First-principles data

ordered BaMg<sub>2.5</sub>Zn<sub>1.5</sub> [Ibam, No. 72] by r²SCAN → resistivity times mean free path along worst axis 30.9 ×10⁻¹⁶ Ω m²